DFT results

SrRhZnAl2 [I4mm] was studied in HSE06, where its calculated E_g equals 0.00 eV.

Within PBEsol, intermetallic NbVRh4Sn2 [Cmmm] (remark: not the ground state) is found to have a calculated E_g of 0.00 eV.